[r2SCAN+rVV10] ordered BeTe0.8S0.2 (I-4), temperature: 300: lattice thermal conductivity in its best direction at 300 K by the Boltzmann equation in r2SCAN = 30.98 W/(m K), mean lattice thermal conductivity with one isotope of each element at 300 K by the Boltzmann equation in r2SCAN = 36.95 W/(m K), share of the heat-carrying phonons' scattering that is by four-phonon collisions at 300 K by the Boltzmann equation in r2SCAN = 4.4 %, free path beyond which half of the heat is carried at 300 K by the Boltzmann equation in r2SCAN = 223.4 nm, lattice thermal conductivity along a at 300 K by the Boltzmann equation in r2SCAN = 30.98 W/(m K), lattice thermal conductivity along b at 300 K by the Boltzmann equation in r2SCAN = 30.98 W/(m K)
[r2SCAN+rVV10] TlCs2As7 (P2_12_12_1), temperature: 300: lattice thermal conductivity in its best direction at 300 K by the Boltzmann equation in r2SCAN = 0.22 W/(m K), mean lattice thermal conductivity with one isotope of each element at 300 K by the Boltzmann equation in r2SCAN = 0.20 W/(m K), share of the heat-carrying phonons' scattering that is by four-phonon collisions at 300 K by the Boltzmann equation in r2SCAN = 14.0 %, free path beyond which half of the heat is carried at 300 K by the Boltzmann equation in r2SCAN = 8.7 nm, lattice thermal conductivity along a at 300 K by the Boltzmann equation in r2SCAN = 0.22 W/(m K), lattice thermal conductivity along b at 300 K by the Boltzmann equation in r2SCAN = 0.20 W/(m K)
[r2SCAN+rVV10] Ga3CuAs2Te2 (P-4m2): lattice thermal conductivity in its best direction at 300 K by the Boltzmann equation in r2SCAN = 15.66 W/(m K)
[r²SCAN] Pd3Sr2O8 (R-3m): lattice thermal conductivity in its best direction at 300 K by the Boltzmann equation in r2SCAN = 21.18 W/(m K)
[r2SCAN+rVV10] InZnNS (Pmn2_1), temperature: 300, grain: 20: lattice thermal conductivity in its best direction at 300 K by the Boltzmann equation in r2SCAN = 31.30 W/(m K), mean lattice thermal conductivity with one isotope of each element at 300 K by the Boltzmann equation in r2SCAN = 26.95 W/(m K), share of the heat-carrying phonons' scattering that is by four-phonon collisions at 300 K by the Boltzmann equation in r2SCAN = 10.1 %, free path beyond which half of the heat is carried at 300 K by the Boltzmann equation in r2SCAN = 217.9 nm, lattice thermal conductivity along a at 300 K by the Boltzmann equation in r2SCAN = 31.30 W/(m K), lattice thermal conductivity along b at 300 K by the Boltzmann equation in r2SCAN = 22.00 W/(m K)
[r²SCAN] AgGa5S8 (P-42m): lattice thermal conductivity in its best direction at 300 K by the Boltzmann equation in r2SCAN = 5.30 W/(m K), mean lattice thermal conductivity with one isotope of each element at 300 K by the Boltzmann equation in r2SCAN = 4.04 W/(m K), share of the heat-carrying phonons' scattering that is by four-phonon collisions at 300 K by the Boltzmann equation in r2SCAN = 14.3 %, free path beyond which half of the heat is carried at 300 K by the Boltzmann equation in r2SCAN = 30.3 nm, lattice thermal conductivity along a at 300 K by the Boltzmann equation in r2SCAN = 5.30 W/(m K), lattice thermal conductivity along b at 300 K by the Boltzmann equation in r2SCAN = 5.30 W/(m K)
[r²SCAN] Al2SeO6 (P321): lattice thermal conductivity in its best direction at 300 K by the Boltzmann equation in r2SCAN = 19.28 W/(m K)
[r²SCAN] IrFe3YAs12 (R-3), temperature: 300: lattice thermal conductivity in its best direction at 300 K by the Boltzmann equation in r2SCAN = 1.47 W/(m K), mean lattice thermal conductivity with one isotope of each element at 300 K by the Boltzmann equation in r2SCAN = 1.42 W/(m K), share of the heat-carrying phonons' scattering that is by four-phonon collisions at 300 K by the Boltzmann equation in r2SCAN = 21.6 %, free path beyond which half of the heat is carried at 300 K by the Boltzmann equation in r2SCAN = 3.0 nm, lattice thermal conductivity along a at 300 K by the Boltzmann equation in r2SCAN = 1.38 W/(m K), lattice thermal conductivity along b at 300 K by the Boltzmann equation in r2SCAN = 1.38 W/(m K)
[r²SCAN] CuHg2AlTe4 (I-42m), temperature: 300: lattice thermal conductivity in its best direction at 300 K by the Boltzmann equation in r2SCAN = 1.77 W/(m K), mean lattice thermal conductivity with one isotope of each element at 300 K by the Boltzmann equation in r2SCAN = 1.54 W/(m K), share of the heat-carrying phonons' scattering that is by four-phonon collisions at 300 K by the Boltzmann equation in r2SCAN = 25.3 %, free path beyond which half of the heat is carried at 300 K by the Boltzmann equation in r2SCAN = 32.7 nm, lattice thermal conductivity along a at 300 K by the Boltzmann equation in r2SCAN = 1.77 W/(m K), lattice thermal conductivity along b at 300 K by the Boltzmann equation in r2SCAN = 1.77 W/(m K)
[r2SCAN+rVV10] Bi3MgSrLi5 (R3m), temperature: 300: lattice thermal conductivity in its best direction at 300 K by the Boltzmann equation in r2SCAN = 1.80 W/(m K), mean lattice thermal conductivity with one isotope of each element at 300 K by the Boltzmann equation in r2SCAN = 1.62 W/(m K), share of the heat-carrying phonons' scattering that is by four-phonon collisions at 300 K by the Boltzmann equation in r2SCAN = 23.5 %, free path beyond which half of the heat is carried at 300 K by the Boltzmann equation in r2SCAN = 29.5 nm, lattice thermal conductivity along a at 300 K by the Boltzmann equation in r2SCAN = 1.80 W/(m K), lattice thermal conductivity along b at 300 K by the Boltzmann equation in r2SCAN = 1.80 W/(m K)
[r2SCAN+rVV10] LiAg3Si2O6 (C2/m): lattice thermal conductivity in its best direction at 300 K by the Boltzmann equation in r2SCAN = 40.48 W/(m K)
[r²SCAN] theta-Al2O3 (C2/m), temperature: 300: lattice thermal conductivity in its best direction at 300 K by the Boltzmann equation in r2SCAN = 49.72 W/(m K), mean lattice thermal conductivity with one isotope of each element at 300 K by the Boltzmann equation in r2SCAN = 37.99 W/(m K), share of the heat-carrying phonons' scattering that is by four-phonon collisions at 300 K by the Boltzmann equation in r2SCAN = 3.2 %, free path beyond which half of the heat is carried at 300 K by the Boltzmann equation in r2SCAN = 51.9 nm, lattice thermal conductivity along a at 300 K by the Boltzmann equation in r2SCAN = 28.30 W/(m K), lattice thermal conductivity along b at 300 K by the Boltzmann equation in r2SCAN = 49.72 W/(m K) [measured: Al2O3 (corundum, R-3c): thermal conductivity 0.3 W/(cm K) (in the basal plane, 298 K)]
[r2SCAN+rVV10] zinc-blende BeSe (F-43m), temperature: 300: lattice thermal conductivity in its best direction at 300 K by the Boltzmann equation in r2SCAN = 105.32 W/(m K), mean lattice thermal conductivity with one isotope of each element at 300 K by the Boltzmann equation in r2SCAN = 256.60 W/(m K), share of the heat-carrying phonons' scattering that is by four-phonon collisions in r2SCAN with dispersion forces at 300 K = 8.0 %, free path beyond which half of the heat is carried at 300 K by the Boltzmann equation in r2SCAN = 131.2 nm, lattice thermal conductivity along a at 300 K by the Boltzmann equation in r2SCAN = 105.32 W/(m K), lattice thermal conductivity along b at 300 K by the Boltzmann equation in r2SCAN = 105.32 W/(m K)
[r2SCAN+rVV10] TlCs2AsTe3 (P2_13), temperature: 300: lattice thermal conductivity in its best direction at 300 K by the Boltzmann equation in r2SCAN = 0.21 W/(m K), mean lattice thermal conductivity with one isotope of each element at 300 K by the Boltzmann equation in r2SCAN = 0.21 W/(m K), share of the heat-carrying phonons' scattering that is by four-phonon collisions at 300 K by the Boltzmann equation in r2SCAN = 12.3 %, free path beyond which half of the heat is carried at 300 K by the Boltzmann equation in r2SCAN = 4.0 nm, lattice thermal conductivity along a at 300 K by the Boltzmann equation in r2SCAN = 0.21 W/(m K), lattice thermal conductivity along b at 300 K by the Boltzmann equation in r2SCAN = 0.21 W/(m K)
[r2SCAN+rVV10] Dy2CdTe4 (Fd-3m): lattice thermal conductivity in its best direction at 300 K by the Boltzmann equation in r2SCAN = 2.08 W/(m K)
[r²SCAN] TlMoBr4 (P21/c), temperature: 300 (remark: without scattering by spins): lattice thermal conductivity in its best direction at 300 K by the Boltzmann equation in r2SCAN = 0.28 W/(m K), mean lattice thermal conductivity with one isotope of each element at 300 K by the Boltzmann equation in r2SCAN = 0.19 W/(m K), lattice thermal conductivity along a at 300 K by the Boltzmann equation in r2SCAN = 0.14 W/(m K), lattice thermal conductivity along b at 300 K by the Boltzmann equation in r2SCAN = 0.28 W/(m K), lattice thermal conductivity along c at 300 K by the Boltzmann equation in r2SCAN = 0.14 W/(m K)
[r2SCAN+rVV10] Ba3GeTe5 (Pnma), temperature: 300: lattice thermal conductivity in its best direction at 300 K by the Boltzmann equation in r2SCAN = 0.30 W/(m K), mean lattice thermal conductivity with one isotope of each element at 300 K by the Boltzmann equation in r2SCAN = 0.29 W/(m K), share of the heat-carrying phonons' scattering that is by four-phonon collisions at 300 K by the Boltzmann equation in r2SCAN = 16.6 %, free path beyond which half of the heat is carried at 300 K by the Boltzmann equation in r2SCAN = 3.7 nm, lattice thermal conductivity along a at 300 K by the Boltzmann equation in r2SCAN = 0.28 W/(m K), lattice thermal conductivity along b at 300 K by the Boltzmann equation in r2SCAN = 0.29 W/(m K)
[r²SCAN] Ru3Co2V2Ta2TiCaSb6 (P3m1), temperature: 300: lattice thermal conductivity in its best direction at 300 K by the Boltzmann equation in r2SCAN = 8.95 W/(m K), mean lattice thermal conductivity with one isotope of each element at 300 K by the Boltzmann equation in r2SCAN = 7.04 W/(m K), share of the heat-carrying phonons' scattering that is by four-phonon collisions at 300 K by the Boltzmann equation in r2SCAN = 3.2 %, free path beyond which half of the heat is carried at 300 K by the Boltzmann equation in r2SCAN = 52.9 nm, lattice thermal conductivity along a at 300 K by the Boltzmann equation in r2SCAN = 8.95 W/(m K), lattice thermal conductivity along b at 300 K by the Boltzmann equation in r2SCAN = 8.95 W/(m K)
[r2SCAN+rVV10] ordered GaSb0.75As0.25 (I-42m): lattice thermal conductivity in its best direction at 300 K by the Boltzmann equation in r2SCAN = 22.94 W/(m K)
[r²SCAN] delafossite cuprous aluminate (R-3m), temperature: 300: lattice thermal conductivity in its best direction at 300 K by the Boltzmann equation in r2SCAN = 72.04 W/(m K), mean lattice thermal conductivity with one isotope of each element at 300 K by the Boltzmann equation in r2SCAN = 62.18 W/(m K), share of the heat-carrying phonons' scattering that is by four-phonon collisions at 300 K by the Boltzmann equation in r2SCAN = 9.7 %, free path beyond which half of the heat is carried at 300 K by the Boltzmann equation in r2SCAN = 83.1 nm, lattice thermal conductivity along a at 300 K by the Boltzmann equation in r2SCAN = 55.96 W/(m K), lattice thermal conductivity along b at 300 K by the Boltzmann equation in r2SCAN = 55.96 W/(m K) [measured: thermal conductivity 3.5 W/(m K) (delafossite, 298 K)]
[r²SCAN] InAuTi (F-43m), temperature: 300: lattice thermal conductivity in its best direction at 300 K by the Boltzmann equation in r2SCAN = 13.15 W/(m K), mean lattice thermal conductivity with one isotope of each element at 300 K by the Boltzmann equation in r2SCAN = 13.21 W/(m K), share of the heat-carrying phonons' scattering that is by four-phonon collisions at 300 K by the Boltzmann equation in r2SCAN = 6.7 %, free path beyond which half of the heat is carried at 300 K by the Boltzmann equation in r2SCAN = 152.0 nm, lattice thermal conductivity along a at 300 K by the Boltzmann equation in r2SCAN = 13.15 W/(m K), lattice thermal conductivity along b at 300 K by the Boltzmann equation in r2SCAN = 13.15 W/(m K)
[r2SCAN+rVV10] Cs5SnSbP2 (Pnma), temperature: 300: lattice thermal conductivity in its best direction at 300 K by the Boltzmann equation in r2SCAN = 0.32 W/(m K), mean lattice thermal conductivity with one isotope of each element at 300 K by the Boltzmann equation in r2SCAN = 0.29 W/(m K), share of the heat-carrying phonons' scattering that is by four-phonon collisions at 300 K by the Boltzmann equation in r2SCAN = 18.9 %, free path beyond which half of the heat is carried at 300 K by the Boltzmann equation in r2SCAN = 6.6 nm, lattice thermal conductivity along a at 300 K by the Boltzmann equation in r2SCAN = 0.30 W/(m K), lattice thermal conductivity along b at 300 K by the Boltzmann equation in r2SCAN = 0.32 W/(m K)
[r²SCAN] PtSe (P4_2/m), temperature: 300: lattice thermal conductivity in its best direction at 300 K by the Boltzmann equation in r2SCAN = 18.33 W/(m K), mean lattice thermal conductivity with one isotope of each element at 300 K by the Boltzmann equation in r2SCAN = 17.55 W/(m K), share of the heat-carrying phonons' scattering that is by four-phonon collisions at 300 K by the Boltzmann equation in r2SCAN = 12.2 %, free path beyond which half of the heat is carried at 300 K by the Boltzmann equation in r2SCAN = 205.7 nm, lattice thermal conductivity along a at 300 K by the Boltzmann equation in r2SCAN = 18.33 W/(m K), lattice thermal conductivity along b at 300 K by the Boltzmann equation in r2SCAN = 18.33 W/(m K)
[r²SCAN] sulvanite-type copper tantalum telluride, temperature: 300: lattice thermal conductivity in its best direction at 300 K by the Boltzmann equation in r2SCAN = 4.43 W/(m K), mean lattice thermal conductivity with one isotope of each element at 300 K by the Boltzmann equation in r2SCAN = 4.48 W/(m K), share of the heat-carrying phonons' scattering that is by four-phonon collisions in r2SCAN at 300 K = 8 %, free path beyond which half of the heat is carried at 300 K by the Boltzmann equation in r2SCAN = 69.1 nm, lattice thermal conductivity along a at 300 K by the Boltzmann equation in r2SCAN = 4.43 W/(m K), lattice thermal conductivity along b at 300 K by the Boltzmann equation in r2SCAN = 4.43 W/(m K)
[r2SCAN+D4] AlGeSe (R-3m), temperature: 300: lattice thermal conductivity in its best direction at 300 K by the Boltzmann equation in r2SCAN = 31.03 W/(m K), mean lattice thermal conductivity with one isotope of each element at 300 K by the Boltzmann equation in r2SCAN = 23.79 W/(m K), share of the heat-carrying phonons' scattering that is by four-phonon collisions at 300 K by the Boltzmann equation in r2SCAN = 8.0 %, free path beyond which half of the heat is carried at 300 K by the Boltzmann equation in r2SCAN = 109.1 nm, lattice thermal conductivity along a at 300 K by the Boltzmann equation in r2SCAN = 31.03 W/(m K), lattice thermal conductivity along b at 300 K by the Boltzmann equation in r2SCAN = 31.03 W/(m K)
[r²SCAN] monoclinic lanthanum tantalate, temperature: 300: lattice thermal conductivity in its best direction at 300 K by the Boltzmann equation in r2SCAN = 4.11 W/(m K), mean lattice thermal conductivity with one isotope of each element at 300 K by the Boltzmann equation in r2SCAN = 2.88 W/(m K), share of the heat-carrying phonons' scattering that is by four-phonon collisions at 300 K by the Boltzmann equation in r2SCAN = 8.6 %, free path beyond which half of the heat is carried at 300 K by the Boltzmann equation in r2SCAN = 9.3 nm, lattice thermal conductivity along a at 300 K by the Boltzmann equation in r2SCAN = 1.90 W/(m K), lattice thermal conductivity along b at 300 K by the Boltzmann equation in r2SCAN = 2.68 W/(m K)
[r2SCAN+rVV10] Mo3B2S9 (P-62m), temperature: 300: lattice thermal conductivity in its best direction at 300 K by the Boltzmann equation in r2SCAN = 44.26 W/(m K), mean lattice thermal conductivity with one isotope of each element at 300 K by the Boltzmann equation in r2SCAN = 33.03 W/(m K), share of the heat-carrying phonons' scattering that is by four-phonon collisions at 300 K by the Boltzmann equation in r2SCAN = 9.2 %, free path beyond which half of the heat is carried at 300 K by the Boltzmann equation in r2SCAN = 83.2 nm, lattice thermal conductivity along a at 300 K by the Boltzmann equation in r2SCAN = 44.26 W/(m K), lattice thermal conductivity along b at 300 K by the Boltzmann equation in r2SCAN = 44.26 W/(m K)
[r²SCAN] Os2SrO6 (P-31m), temperature: 300, grain: 50 (remark: without scattering by spins): lattice thermal conductivity in its best direction at 300 K by the Boltzmann equation in r2SCAN = 7.66 W/(m K), mean lattice thermal conductivity with one isotope of each element at 300 K by the Boltzmann equation in r2SCAN = 6.25 W/(m K), lattice thermal conductivity along a at 300 K by the Boltzmann equation in r2SCAN = 7.66 W/(m K), lattice thermal conductivity along b at 300 K by the Boltzmann equation in r2SCAN = 7.66 W/(m K), lattice thermal conductivity along c at 300 K by the Boltzmann equation in r2SCAN = 3.33 W/(m K)
[r²SCAN] BeLi2SiS4 (P-42c), temperature: 300: lattice thermal conductivity in its best direction at 300 K by the Boltzmann equation in r2SCAN = 15.71 W/(m K), mean lattice thermal conductivity with one isotope of each element at 300 K by the Boltzmann equation in r2SCAN = 15.77 W/(m K), share of the heat-carrying phonons' scattering that is by four-phonon collisions at 300 K by the Boltzmann equation in r2SCAN = 7.9 %, free path beyond which half of the heat is carried at 300 K by the Boltzmann equation in r2SCAN = 95.7 nm, lattice thermal conductivity along a at 300 K by the Boltzmann equation in r2SCAN = 15.39 W/(m K), lattice thermal conductivity along b at 300 K by the Boltzmann equation in r2SCAN = 15.39 W/(m K)
[r²SCAN] GaLuO3 (P6_3cm), temperature: 300: lattice thermal conductivity in its best direction at 300 K by the Boltzmann equation in r2SCAN = 16.88 W/(m K), mean lattice thermal conductivity with one isotope of each element at 300 K by the Boltzmann equation in r2SCAN = 15.41 W/(m K), share of the heat-carrying phonons' scattering that is by four-phonon collisions at 300 K by the Boltzmann equation in r2SCAN = 3.9 %, free path beyond which half of the heat is carried at 300 K by the Boltzmann equation in r2SCAN = 133.7 nm, lattice thermal conductivity along a at 300 K by the Boltzmann equation in r2SCAN = 14.41 W/(m K), lattice thermal conductivity along b at 300 K by the Boltzmann equation in r2SCAN = 14.41 W/(m K)
[r²SCAN] ZnCa2As2 (Cmc2_1): lattice thermal conductivity in its best direction at 300 K by the Boltzmann equation in r2SCAN = 3.43 W/(m K)
[r2SCAN+rVV10] AlHg2AgTe4 (I-42m), temperature: 300: lattice thermal conductivity in its best direction at 300 K by the Boltzmann equation in r2SCAN = 0.64 W/(m K), mean lattice thermal conductivity with one isotope of each element at 300 K by the Boltzmann equation in r2SCAN = 0.58 W/(m K), share of the heat-carrying phonons' scattering that is by four-phonon collisions at 300 K by the Boltzmann equation in r2SCAN = 38.0 %, free path beyond which half of the heat is carried at 300 K by the Boltzmann equation in r2SCAN = 19.2 nm, lattice thermal conductivity along a at 300 K by the Boltzmann equation in r2SCAN = 0.64 W/(m K), lattice thermal conductivity along b at 300 K by the Boltzmann equation in r2SCAN = 0.64 W/(m K)